bare (010) surface of NiSi (space group Pnma, b < a and b < c), surface Si atom (bonded to 4 Ni and Si, and to O of the adsorbate; level with the adsorbate-free surface's top heavy atom) beside intact adsorbed H2O2, coverage 0.89 per nm² by r2SCAN+rVV10 (remark: the thin slab distorts; the surface is metastable, as it has a lower form; at best metastable, as a reacted form is lower) → distance from Si to its nearest bonded Ni neighbour 2.23 Å, maximum Si–Ni bond length 2.40 Å, Si-Si bond distance 2.44 Å, surface–adsorbate Si–O bond length 1.88 Å